First-principles data

α-cristobalite SiO2(101) slab bearing 4.9 single silanols (≡Si-OH) per square nanometer of surface, band of the O-H stretch of hydrogen-bonded OH bonded to Mo (one mode per cell) at the reacting site before the step O-MoCl3(OH)* + H2O → O-MoCl2(OH)2* + HCl (earlier: MoCl5 binds at O-H and loses Cl as HCl, then H2O replaces the grafted group's Cl with OH, releasing HCl), cell area 1.6 nm² by r2SCAN+rVV10 (remark: not checked against measurements) => IIR per cell (E ⊥ surface) 170 km/mol
pristine Co(0001), band of the Hf-Cl stretch of Cl bonded to Co and Hf (one mode per cell) at the reacting site after the step HfCl4 → HfCl3* + Cl*, cell area 0.8 nm² by r2SCAN+rVV10 (remark: not checked against measurements; the product may have lower forms) => IIR per cell (E ⊥ surface) 2.6 km/mol
OH-terminated amorphous InGaZnO4 (6.9 OH nm⁻²), band of the symmetric Si-Cl stretch of Cl bonded to Si (mixed with the skeletal bend at Si bonded to two Cl, O and Si; the 3rd highest in wavenumber of 3 such; one mode per cell) at the reacting site before the step O-H* + O-Si(SiCl3)Cl2* → (O)2Si(SiCl3)Cl* + HCl (earlier: Si2Cl6 binds at O-H and loses Cl as HCl; SiCl3 = trichlorosilyl), cell area 1.2 nm² by PBEsol (remark: not checked against measurements; one small patch, and a learned potential made the glass; rough, from few k-points) => sum of the two in-plane components of the infrared intensity per cell 13 km/mol
bare GaAs(110) surface, band of the torsion of CH3 bonded to N (one mode per cell) at the reacting site after the step SiMe3(NMe2) → SiMe3* + NMe2*, cell area 1.4 nm² by r2SCAN+rVV10 (remark: not checked against measurements; the product may have lower forms) => IIR per cell (E ⊥ surface) 0.1 km/mol